Simulation summary

Zr6GaTe2 in P-62m
functional: DFT-PBE
remark: doubtful: it includes the strain energy of another functional's geometry
formation energy: -0.61 eV per atom

tetragonal Ti$_2$CTe$_2$ in I4/mmm, No. 139, nanosheet, 1-layer-thick film
functional: DFT (LDA)
remark: doubtful: it includes the strain energy of another functional's geometry
formation energy: -0.37 eV per atom

orthorhombic TiZrAl$_4$O$_{10}$ in Amm2, No. 38
functional: DFT-r2SCAN
formation energy: -3.33 eV per atom

K4AgAuAs2 in C2/m
functional: DFT-PBE
formation energy: -0.47 eV per atom